Simulation summary

Q: What does DFT-r2SCAN give for the (0 0 1) surface of K2PbIn2O6 (Cmcm) (remark: may be polar)?
A: The specific surface energy is 1.54 J/m^2.

Task: estimate the the study of a defect in HSE06 (with r2SCAN+rVV10's lattice and size correction) result for Po replacing Bi in BiSeBr (Pnma).
Answer: defect acceptor charge transition level (CTL) relative to EV from the HSE06 hybrid functional 1.78 eV, HSE06 ionization energy of the deepest defect level, measured from the nearer band edge 0.43 eV and EC − ED of the dopant (HSE06) 0.43 eV

Q: What does DFT-r2SCAN give for SrZrNi2As2 (P63/mmc)?
A: The elongation of the Wulff polyhedron is 1.08, the ECS flatness is 1, the area fraction of the dominant facet family in the Wulff shape is 40 %, the area-weighted mean surface energy from the Wulff construction is 1.185 J/m^2, the E_form (5 nm NP) is -0.776 eV atom⁻¹ and the Wulff shape sphericity Ψ is 0.95.

Task: estimate the DFT-r2SCAN result for Na6PdPb2 (R-3m).
Answer: calculated density 4.31 g/cc, cohesive energy 2.00 eV atom⁻¹ and electronic density of states at the Fermi level N(EF) 0.412 per eV per atom

Task: estimate the r2SCAN+rVV10 result for the (0 0 1) surface of InSb2Se (P4/mmm).
Answer: specific surface energy 0.51 J/m^2

Task: estimate the DFT-r2SCAN result for the (0 1 2) surface of Nb2As4O15 (P21) (remark: may be polar).
Answer: specific surface energy 0.60 J/m^2

Task: estimate the DFT-r2SCAN result for Gd2Zr2O7 pyrochlore (remark: with most of the surface rearranged).
Answer: elongation of the Wulff polyhedron 1, ECS flatness 1, area-weighted mean surface energy from the Wulff construction 1.227 J/m^2, E_form (5 nm NP) -3.613 eV atom⁻¹ and Wulff shape sphericity Ψ 0.93

Q: What does r2SCAN+rVV10 give for stibioclaudetite (SbAsO3) (remark: without LO-TO splitting)?
A: The ω_max(Γ) is 807 cm⁻¹.

Q: What does DFT-r2SCAN give for NbV2C2 (R-3m)?
A: The modulus of rigidity is 132 GPa and the elastic modulus is 335 GPa.

Q: What does band alignment (HSE06, as a correction to r2SCAN) give for the (0 1 0) surface of TlAlSiO4 (P21/c)?
A: The HSE06 conduction band offset relative to InP is 1.31 eV, the valence-band discontinuity ΔEv seen by holes from InP (HSE06 hybrid functional) is 2.16 eV and the limiting band-offset barrier for carriers from InP at the most stable face (HSE06) is 1.31 eV.

Task: estimate the DFT-r2SCAN result for the (10-12) surface of MnAs2O6 (P-31m).
Answer: specific surface energy 0.88 J/m^2

Task: estimate the DFT-r2SCAN result for the (4 1 0) surface of BaY2O4 (Pnma).
Answer: specific surface energy 1.21 J/m^2

Q: What does DFT-r2SCAN give for rock-salt YSb?
A: The surface energy γ of the lowest-energy face in its most stable termination is 0.60 J/m^2 and the Φ (lowest-energy face, lowest-energy termination) is 4.07 eV.

Q: What does r2SCAN+rVV10 give for Cu3Ga3Te4Se2 (C2)?
A: The average volume per atom is 25.1 Å³/atom.

Q: What does DFT-HSE06 give for Mg3Ga2Se6 (R3)?
A: The calculated minimum direct energy gap is 2.36 eV and the calculated Eg (with SOC) is 2.30 eV.

Task: estimate the DFT-HSE06 result for AgZn2AlSe4 (I-42m).
Answer: magnetic moment per atom 0.00 Bohr magnetons per atom